DFT results

When URhIn5 (space group P4/mmm) is calculated with r2SCAN, the bulk elastic modulus is 83 GPa.

When Sr5O14P3 (space group P6_3/m, hexagonal) is calculated with HSE06, the calculated band gap is 0.00 eV.